Q: What does LAK on r²SCAN geometries give for an In atom (neighbours O at 2.03, 2.08, 2.09, 2.25 and 2.49 Å; nearest metal Ga at 3.23 Å; 4.23 Å from the defect) at an O vacancy (charge +1; the missing O was bonded to 1 In, 2 Ga and 1 Zn; nearest metals Ga at 1.8 Å, Zn at 2.1 Å, In at 2.3 Å, Ga at 2.3 Å and Ga at 3.4 Å) in amorphous InGaZnO4 (remark: not checked against measurements; a learned potential made the glass; it may ionize in a larger cell; the isotropic part lacks core polarization; this form is never the stable one in HSE06)?
A: The isotropic ¹¹⁵In hyperfine coupling is 221 MHz, the principal ¹¹⁵In hyperfine value (smallest in size) is 217 MHz, the principal ¹¹⁵In hyperfine value (middle in size) is 218 MHz and the principal ¹¹⁵In hyperfine value (largest in size) is 229 MHz.